DFT results

According to r2SCAN, orthorhombic RuNiCrMo (Pmmm) has a stiffness coefficient c11 of 281 GPa, a stiffness coefficient c12 of 189 GPa, a stiffness coefficient c13 of 162 GPa, a stiffness coefficient c22 of 340 GPa, a stiffness coefficient c23 of 221 GPa and a stiffness coefficient c33 of 400 GPa.